## GaN(0001) carrying 3 Cl per 4 outermost Ga, one impact of a neutral 25 eV Ar atom, incident along the normal, aimed at a point 0.1 Å from the highest Ga atom, on a line that passes 1.78 Å from Cl 1.8 Å above the top and 1.85 Å from Cl 1.8 Å above the top, slab at 0 K
r2SCAN molecular dynamics results
remark: one trajectory, not a mean
max. Ar depth relative to the highest host atom (positive below, negative above): -1.34 Å
nearest approach of the impinging particle to any chlorine atom: 2.05 Å
nearest approach of the impinging particle to any gallium atom: 1.65 Å
nearest approach of the impinging particle to any nitrogen atom: 2.47 Å

## β-Si3N4(0001) with 6.0 F and 6.0 NH per nm², one impact of a neutral 25 eV Ar atom, incident along the normal, on a line that passes 0.15 Å from H 0.7 Å above the top and 0.52 Å from N 0.2 Å below the top, slab at 0 K
PBEsol molecular dynamics results
remark: not checked against measurements; one trajectory, not a mean
max. Ar depth relative to the highest host atom (positive below, negative above): 0.23 Å
max. target-atom recoil energy: 4.89 eV

## bare non-crystalline InGaZnO4, one impact of a neutral 25 eV Ar atom, incident along the normal, aimed at a point 0.1 Å from the middle of the widest gap between the top atoms, on a line that passes 1.13 Å from O 1.8 Å below the top and 1.83 Å from Zn 2.4 Å below the top, slab at 0 K
r2SCAN molecular dynamics results
remark: one trajectory, not a mean; a learned potential made the glass
max. Ar depth relative to the highest host atom (positive below, negative above): 3.08 Å
nearest approach of the impinging particle to any gallium atom: 2.80 Å
nearest approach of the impinging particle to any indium atom: 1.89 Å
nearest approach of the impinging particle to any oxygen atom: 1.77 Å
nearest approach of the impinging particle to any zinc atom: 1.82 Å